Calculated properties

Within r²SCAN, In3CuRu2Zr3 (space group P-62m) is found to have a logarithmic average phonon frequency ω_log in r2SCAN of 15.7 meV, a λL (clean limit, r2SCAN) of 77 nm, an intrinsic coherence length ξ0 from r²SCAN of 447 nm and a λ⟨ω²⟩ (r2SCAN) of 142 meV².
Within r²SCAN, GaCu2Sr (space group R-3m) is found to have a logarithmic average phonon frequency ω_log in r2SCAN of 10.2 meV, a λL (clean limit, r2SCAN) of 41 nm, an intrinsic coherence length ξ0 from r²SCAN of 1794 nm and a λ⟨ω²⟩ (r2SCAN) of 70 meV².
Within r²SCAN, Ge2Mo2N5 (space group P63/mmc) is found to have a logarithmic average phonon frequency ω_log in r2SCAN of 35.1 meV, a λL (clean limit, r2SCAN) of 82 nm, an intrinsic coherence length ξ0 from r²SCAN of 1423 nm and a λ⟨ω²⟩ (r2SCAN) of 674 meV².
Sc5O4 (space group P-3m1) was studied in r²SCAN, where its logarithmic average phonon frequency ω_log in r2SCAN equals 22.6 meV, its clean-limit London penetration depth equals 81 nm, its intrinsic coherence length ξ0 from r²SCAN equals 21 nm, its r2SCAN superconducting gap anisotropy on the Fermi surface equals 78 % and its λ⟨ω²⟩ (r2SCAN) equals 665 meV².
Within r²SCAN, rocksalt scandium monosulfide is found to have a logarithmic average phonon frequency ω_log in r2SCAN of 16.0 meV, a λL (clean limit, r2SCAN) of 40 nm, an intrinsic coherence length ξ0 from r²SCAN of 62 nm, a r2SCAN superconducting gap anisotropy on the Fermi surface of 54 %, a λ⟨ω²⟩ (r2SCAN) of 327 meV² and a Jd (clean limit) of 99 MA/cm².
Within r²SCAN, W2ScC3 (space group R-3m) is found to have a logarithmic average phonon frequency ω_log in r2SCAN of 22.0 meV, a λL (clean limit, r2SCAN) of 73 nm, an intrinsic coherence length ξ0 from r²SCAN of 15 nm, a r2SCAN superconducting gap anisotropy on the Fermi surface of 37 % and a λ⟨ω²⟩ (r2SCAN) of 1453 meV².
Tc3MoSc2 (space group P63/mmc) was studied in r²SCAN, where its logarithmic average phonon frequency ω_log in r2SCAN equals 14.9 meV, its λL (clean limit, r2SCAN) equals 59 nm, its superconducting coherence length in the clean limit equals 74 nm, its r2SCAN superconducting gap anisotropy on the Fermi surface equals 69 % and its λ⟨ω²⟩ (r2SCAN) equals 224 meV².
Zr4N3H (space group R3m) was studied in r²SCAN, where its logarithmic average phonon frequency ω_log in r2SCAN equals 30.8 meV, its clean-limit London penetration depth equals 57 nm, its intrinsic coherence length ξ0 from r²SCAN equals 1385 nm and its λ⟨ω²⟩ (r2SCAN) equals 718 meV².
Within r²SCAN, ZnGaAl (space group P3m1) is found to have a logarithmic average phonon frequency ω_log in r2SCAN of 11.5 meV, a λL (clean limit, r2SCAN) of 23 nm, an intrinsic coherence length ξ0 from r²SCAN of 297 nm, a r2SCAN superconducting gap anisotropy on the Fermi surface of 23 % and a λ⟨ω²⟩ (r2SCAN) of 216 meV².
Ga6Er (space group P4/nbm) was studied in r²SCAN, where its logarithmic average phonon frequency ω_log in r2SCAN equals 8.2 meV, its λL (clean limit, r2SCAN) equals 51 nm, its intrinsic coherence length ξ0 from r²SCAN equals 1140 nm, its r2SCAN superconducting gap anisotropy on the Fermi surface equals 153 %, its λ⟨ω²⟩ (r2SCAN) equals 70 meV² and its Jd (clean limit) equals 3 MA/cm².
Within r²SCAN, MgPdAs (space group I4/mmm) is found to have a logarithmic average phonon frequency ω_log in r2SCAN of 14.5 meV and a λ⟨ω²⟩ (r2SCAN) of 84 meV².
BeNi2Si (space group Fm-3m) was studied in r²SCAN, where its logarithmic average phonon frequency ω_log in r2SCAN equals 21.7 meV, its λL (clean limit, r2SCAN) equals 31 nm, its intrinsic coherence length ξ0 from r²SCAN equals 1391 nm, its λ⟨ω²⟩ (r2SCAN) equals 321 meV² and its Jd (clean limit) equals 8 MA/cm².
Zr2O (space group P-3m1) was studied in r²SCAN, where its logarithmic average phonon frequency ω_log in r2SCAN equals 24.3 meV, its λL (clean limit, r2SCAN) equals 54 nm, its intrinsic coherence length ξ0 from r²SCAN equals 3816 nm and its λ⟨ω²⟩ (r2SCAN) equals 294 meV².
Within r²SCAN, Au2In3 (space group P-3m1) is found to have a logarithmic average phonon frequency ω_log in r2SCAN of 4.4 meV, a clean-limit London penetration depth of 35 nm, an intrinsic coherence length ξ0 from r²SCAN of 553 nm, a r2SCAN superconducting gap anisotropy on the Fermi surface of 29 % and a λ⟨ω²⟩ (r2SCAN) of 43 meV².
Within r²SCAN, YTbSe2 (space group R-3m) is found to have a logarithmic average phonon frequency ω_log in r2SCAN of 9.1 meV, a clean-limit London penetration depth of 42 nm, an intrinsic coherence length ξ0 from r²SCAN of 112 nm, a r2SCAN superconducting gap anisotropy on the Fermi surface of 68 % and a λ⟨ω²⟩ (r2SCAN) of 118 meV².
Within r²SCAN, IrMo6Ge (space group Pm-3) is found to have a logarithmic average phonon frequency ω_log in r2SCAN of 18.7 meV, a clean-limit London penetration depth of 65 nm, an intrinsic coherence length ξ0 from r²SCAN of 1129 nm and a λ⟨ω²⟩ (r2SCAN) of 187 meV².